WGeSi (I4mm) | RPBE | calculated band gap 0.00 eV
Te$_{3}$SeO$_{12}$ (P$\bar{1}$) | PBE+D3(BJ) | calculated band gap 0.80 eV